Calculations on AlBN2 (space group P-6m2) with DFT (LDA) yield a formation energy of -0.88 eV/atom.
Calculations on ReSSe (space group #160) with PBE+D3(BJ) yield a formation energy of -0.26 eV/atom.